amorphous MoO3 (OH coverage 4.1 nm⁻²) as native molybdenum oxide, functionalized via O-H* + MoO2Br2 → O-MoO2Br* + HBr, reaction MoO2Br* + H2 → (MoO2Br·H2)* (with its H-H bond parted), 1.46 nm² surface unit cell by r2SCAN+rVV10 (remark: a structure isn't fully relaxed; one patch of a glass that a learned potential made; the precursor's own reaction is doubtful) → H-O distance at the transition state (a bond that the reaction forms, shorter of two) 1.28 Å, H-O distance at the transition state (a bond that the reaction forms, longer of two) 1.33 Å, H-H separation in the transition state, bond broken in the reaction 1.03 Å, lower bound on the imaginary frequency of the transition state 1831 cm^-1
clean W(110) surface, reaction C5H14NSi* → CH2* + C4H12NSi* at a full inhibitor layer of (dimethylamino)trimethylsilane (bound by SiMe3(NMe2) → SiC5H14N* + ½ H2; 2.0 per nm²), 1.48 nm² surface unit cell by r2SCAN+rVV10 (remark: this method missed its lab check on layers' densities and losses; the products may lie far above their lowest places) → ΔE_rxn (adsorbed products) -0.30 eV
methylated amorphous SiO2 (a model of SiOCH), with 2.8 Si-CH3 and 1.4 OH per nm², reaction O-H* + Ru(EtCp)(dmpd) → O-Ru(EtCp)* + Hdmpd (Ru(EtCp)(dmpd) = (2,4-dimethylpentadienyl)(ethylcyclopentadienyl)ruthenium) at a full inhibitor layer of bis(dimethylamino)dimethylsilane (bound by SiMe2(NMe2)2 + H* → SiC4H12N* + C2H7N; 0.7 per nm²), 1.45 nm² cell, gas at 10 Pa by transition-state theory on rev-vdW-DF2//r2SCAN+rVV10 (remark: not checked against measurements; a spectator ligand has slipped on or left its metal; from a constrained structure, not a true saddle; one patch of a glass that a learned potential made; the slab may have a lower form; the top may be a constrained point on the way into the layer; with estimated vibrations) → log10 of the net turnover frequency in s⁻¹ at 350 °C, neglecting competing reactions -11.3
hydroxylated monoclinic HfO2(-111), with 2.3 terminal OH and 2.3 bridging OH per nm², MoO2Cl2 adsorbed on a full inhibitor layer of aniline (bound by aniline + OH* → C6H6N* + H2O; 4.6 per nm²), 1.31 nm² cell by r2SCAN+rVV10 (remark: not checked against measurements) → energy of molecular adsorption, with negative values meaning bound -0.32 eV
bare cubic TaN(100), distorted, reaction Ru(dmbd)(CO)3 → C9H9O3Ru* + H* (by C-H scission, with the H going to the surface's N; Ru(dmbd)(CO)3 = tricarbonyl(2,3-dimethylbutadiene)ruthenium), 1.54 nm² supercell, gas pressure 10 Pa by transition-state theory on rev-vdW-DF2//r2SCAN+rVV10 (remark: this method missed its lab check on sticking probabilities; a structure isn't fully relaxed; includes a rearrangement of the surface; its electronic state is in doubt; the adsorbed molecule has a nearly broken bond; the ideal slab's distortion is peculiar to this cell; with estimated vibrations) → log10[k(250 °C)/s⁻¹] for the adsorbed precursor state reacting -0.1
clean Ru(0001) surface, reaction MoO2Cl2 → MoOCl2* + O* at a full inhibitor layer of butylphosphonic acid (bound by BuPO3H2 → PC4H10O3* + ½ H2; 5.7 per nm²), 1.57 nm² supercell, gas pressure 10 Pa by transition-state theory on optB88-vdW//r2SCAN+rVV10 (remark: not checked against measurements; a higher saddle may lie on the way; an inhibitor lifts off the surface, over an unknown barrier; from a constrained structure, not a true saddle; includes a rearrangement of the surface; other bonds change too; the adsorbed precursor is ionized, so this holds only at about one per cell; the inhibitors move aside, over an unknown barrier; the reference layer relaxed to a lower form; the top may be a constrained point on the way into the layer; with estimated vibrations) → log10[k(400 °C)/s⁻¹] for the adsorbed precursor state reacting -2.6
bare (100) face of TiN, reaction Co(iPr-amd)2 → C16H33CoN4* + H* (by C-H scission, with the H going to the surface's N; Co(iPr-amd)2 = bis(N,N'-diisopropylacetamidinato)cobalt), 1.78 nm² supercell, gas pressure 10 Pa by transition-state theory on rev-vdW-DF2//r2SCAN+rVV10 (remark: this method missed its lab check on sticking probabilities; the adsorbed molecule has a nearly broken bond; the product can fall back, so it assumes a further step that takes 1 s) → log10 of the net turnover frequency in s⁻¹ at 150 °C, neglecting competing reactions -14.0, log10 of the net turnover frequency in s⁻¹ at 250 °C, neglecting competing reactions -11.7, log10 of the net turnover frequency in s⁻¹ at 350 °C, neglecting competing reactions -10.1, log10 of the net turnover frequency in s⁻¹ at 450 °C, neglecting competing reactions -9.2
bare Cu(111), HfCl4 adsorbed on a full inhibitor layer of imidazole (bound by imidazole → C3H3N2* + ½ H2; 6.1 per nm²), 1.48 nm² cell by transition-state theory on r2SCAN+rVV10 (remark: not checked against measurements; with estimated vibrations) → base-10 logarithm of the rate constant for desorption of the intact molecule in s⁻¹ at 150 °C 12.3
amorphous Al2O3 film surface with an areal OH density of 7.2/nm², reaction MoF6 → MoF5* + F* at a full inhibitor layer of butylphosphonic acid (bound by BuPO3H2 + OH* → PC4H10O3* + H2O; 5.4 per nm²), 1.11 nm² surface unit cell by r2SCAN+rVV10 (remark: not checked against measurements; from a constrained structure, not a true saddle; one patch of a glass that a learned potential made; the reference layer relaxed to a lower form; the slab has a lower form) → TS energy on the inhibited surface relative to that on the uninhibited surface, each at its best site 6.00 eV
disordered RuO2 layer on Ru(0001), with 3.8 OH per nm² (a model of ruthenium's native oxide), carrying the product of O-H* + MoF6 → O-MoF5* + HF, reaction MoF5* + H2 → MoHF4* + HF, 1.57 nm² supercell, gas pressure 10 Pa by transition-state theory on optB88-vdW//r2SCAN+rVV10 (remark: not checked against measurements; its electronic state is in doubt; one patch of a glass that a learned potential made; the precursor's own reaction is doubtful; the product isn't quite the equation's) → log10 of the net turnover frequency in s⁻¹ at 150 °C, neglecting competing reactions -12.3, log10 of the net turnover frequency in s⁻¹ at 250 °C, neglecting competing reactions -9.4, log10 of the net turnover frequency in s⁻¹ at 350 °C, neglecting competing reactions -7.5, log10 of the net turnover frequency in s⁻¹ at 450 °C, neglecting competing reactions -6.1